Calculated properties

| Formula | Space group | Functional | Remark | Energy of formation [eV/atom] |
|---|---|---|---|---|
| ordered Sn0.5Ge0.5Te | Cm, #8 | rSCAN | - | -0.14 |
| BiGa2Se4 | P4/nnc, #126 | r2SCAN | - | -0.64 |
| Hf6BSn2 | P-62m | LAK | doubtful: it includes the strain energy of another functional's geometry | -0.36 |
| CdLi2SiSe4 | I-4, #82 | MACE-MPA-0 (machine-learned potential) | - | -0.84 |
| Sn2PbSrO6 | P4/mmm, #123 | PBEsol | - | -1.88 |
| SnTaS4 | P2/m, #10 | rev-vdW-DF2 | - | -0.82 |
| ordered W0.25Mo0.75N | P-6m2, #187 | LDA | - | -0.74 |
| wurtzite Si0.5Ge0.5 | P6_3mc, #186 | optB88-vdW | - | 0.05 |